Within HSE06 hybrid DFT, substitutional W on the Ce site (WCe) in cubic CeO2 (remark: spin-orbit coupling matters here, and is left out; less sure for a partly filled d or f shell; r2SCAN misplaces the host's 4f levels; the host's gap may be too narrow) is found to have a (+/2+) thermodynamic transition level above the valence band edge of 3.05 eV and a (+/2+) thermodynamic transition level below the conduction band edge of 0.58 eV.

Within r2SCAN meta-GGA, C on N's site next to P on Si's site in beta-Si3N4 (space group P63/m) (charge 0, on the N site with 3 Si at 1.73 to 1.74 Å) is found to have an average Bader charge of 2 N atoms 2.1 Å from the defect center of -2.25 e, a Q_N (Bader, single atom at r = 2.2 Å from the defect centre) of -2.24 e, a Q_Si (Bader, single atom at r = 2.3 Å from the defect centre) of 3.03 e, a Q_Si (Bader, single atom at r = 2.4 Å from the defect centre) of 3.03 e, an average Bader charge of 2 N atoms 3.0 Å from the defect center of -2.32 e and a Q_Si (Bader, single atom at r = 3.0 Å from the defect centre) of 3.08 e.

an isolated pair of neutral Cu and Ru atoms (lowest electronic state found) was studied in scalar-relativistic r2SCAN, where its E(HOMO) at a distance of 2.2 Å equals -4.06 eV.

Within optB88-vdW//r2SCAN+rVV10, a full inhibitor layer of phenol (bound by phenol + OH* → C6H5O* + H2O) on a-Al2O3 with a surface OH coverage of 7.2 per nm² (1.11 nm² slab cell, inhibitor loading 3.6 molecules/nm²) (remark: r2SCAN+rVV10 missed its lab check on layers' densities and losses; one patch of a glass that a learned potential made; the slab has a lower form) is found to have a mean ΔE_rxn per molecule of -0.51 eV and a reaction energy of re-inserting the least stable molecule into the layer of -0.49 eV.

Within optB88-vdW//rev-vdW-DF2, the reaction PH3* → PH2* + H* on Rh(111) (remark: not checked against measurements) is found to have a reaction energy with each species adsorbed separately of -0.70 eV.

Within r2SCAN+rVV10, a free-standing Hf0.5Zr0.5O2 slab (parent phase: polar orthorhombic Pca21, orientation: (100), cation layers: 6) (1 NH3 adsorbed for every 26 Å² of each face, alternately stacked Hf and Zr planes, polar direction parallel to c) (remark: not checked against measurements) is found to have a distance between cation planes 1 and 2, counting from the positively polarised side of 2.629 Å, a distance between cation planes 2 and 3, counting from the positively polarised side of 2.634 Å, a distance between cation planes 3 and 4, counting from the positively polarised side of 2.632 Å, a distance between cation planes 4 and 5, counting from the positively polarised side of 2.636 Å and a distance between cation planes 5 and 6, counting from the positively polarised side of 2.627 Å.

the reaction GeH2Br2(g) → GeHBr2(g) + H(g) was studied in r2SCAN-D4//ωB97X-D3(BJ) (remark: not checked against measurements), where its BDE(0 K) equals 3.17 eV.

Ir on Hf's site in monoclinic HfO2 (space group P21/c) (net spin 1 μB at charge 0 and 0 μB at charge -1) was studied in DD-r2SCAN (remark: the host also self-traps holes; such values missed their lab check), where its full width at half maximum of the emission band at 0 K for hole capture at charge -1 equals 0.51 eV.